DFT results

HSE06 hybrid DFT predicts that TiCuAg [I4mm] has a lowest optical phonon at the zone centre (negative if imaginary) of 167.2 cm⁻¹.
HSE06 hybrid DFT gives ScCuMnGe2 [I-4m2] (on the lattice of YCuMnGe2) (remark: doubtful) a lowest optical phonon at the zone centre (negative if imaginary) of 71.44 cm⁻¹.
DFT (PBEsol) gives CaAgSn₃ [I4mm] (lattice parameters set to BaAgSn₃ values) a lowest optical phonon at the zone centre (negative if imaginary) of 16.09 cm⁻¹.
SevenNet-l3i5+D3(BJ) (machine-learned potential) gives NaAcSbH [P-6m2] (+2% uniaxial strain along [0001]) a lowest optical phonon at the zone centre (negative if imaginary) of 24.32 cm⁻¹.